Calculated properties

* Mg3YCu8 (space group Cm), Mg_Cu (q = 0) defect (site 4 of 4), 36-atom simulation cell: DFT-LDA electronic density of states near the Fermi level (within about 0.4 eV) 0.447 states/eV per atom
* Nb7Pt (space group R-3m), v_Nb (q = 0) defect (site 2 of 3), 32-atom simulation cell: N12 electronic density of states near the Fermi level (within about 0.4 eV) 0.936 states/eV per atom
* strontium disilicide (space group R-3m), v_Sr (q = 0) defect, 24-atom simulation cell: HSE06 hybrid DFT electronic density of states near the Fermi level (within about 0.4 eV) 0.172 states/eV per atom
* La2Pt3GaSi4 (space group C222), Lu_La defect, sublattice concentration 1/6: GGA-PBEsol electronic density of states near the Fermi level (within about 0.4 eV) 0.323 states/eV per atom
* LaMnGe (space group P4/nmm), neutral Mn-on-La antisite, 24-atom cell: DFT-LDA electronic density of states near the Fermi level (within about 0.4 eV) 1.012 states/eV per atom, spin polarization around the Fermi energy -28.51 %, total spin magnetic moment of the cell 19.76 μ_B, highest spin moment of any atom 3.718 μ_B
* Ti2PtNiCu2Al2 (space group P-4m2), Al_Ni (q = 0) defect, 32-atom simulation cell: HSE06 hybrid DFT electronic density of states near the Fermi level (within about 0.4 eV) 0.263 states/eV per atom
* Ag5In3 (space group P3m1), Pt_Ag defect (site 3 of 5), sublattice concentration 1/20: HSE06 hybrid DFT electronic density of states near the Fermi level (within about 0.4 eV) 0.298 states/eV per atom
* Y4CuSeS2 (space group P2/m): GGA-PBEsol electronic density of states near the Fermi level (within about 0.4 eV) 0.518 states/eV per atom
* Ni8AgCu4Sn3 (space group Pmmm), In_Sn defect (site 1 of 2), sublattice concentration 1/6: vdW-DF3-opt2 electronic density of states near the Fermi level (within about 0.4 eV) 0.478 states/eV per atom
* Hf3Ti4N7 (space group R-3m), H_N defect (site 4 of 4), 14.3% H doping: vdW-DF-cx electronic density of states near the Fermi level (within about 0.4 eV) 0.404 states/eV per atom
* NaSrTa2O6 (space group Cmmm): HSE06 hybrid DFT electronic density of states near the Fermi level (within about 0.4 eV) 0.154 states/eV per atom
* orthorhombic SrCuO2, Mo_Cu defect, sublattice concentration 1/8: BLYP electronic density of states near the Fermi level (within about 0.4 eV) 0.224 states/eV per atom, highest spin moment of any atom 0.001 μ_B
* Y3Rh2AgIn3 (space group P-62m), Pb_In defect, 11.1% Pb doping: GGA-PBEsol electronic density of states near the Fermi level (within about 0.4 eV) 0.602 states/eV per atom
* PtAu15 (space group P-6m2), Zn substituting for Au (site 2 of 5), 6.67% Zn: r2SCAN meta-GGA electronic density of states near the Fermi level (within about 0.4 eV) 0.292 states/eV per atom
* nickel(II) aluminate (space group I4_1/amd), B_Ni defect, sublattice concentration 1/4: GGA-PBEsol electronic density of states near the Fermi level (within about 0.4 eV) 0.323 states/eV per atom, spin polarization around the Fermi energy -99.95 %, total spin magnetic moment of the cell 5 μ_B, highest spin moment of any atom 1.423 μ_B
* HfTiN (space group P3m1), C_N defect, sublattice concentration 1/9: r2SCAN meta-GGA electronic density of states near the Fermi level (within about 0.4 eV) 0.699 states/eV per atom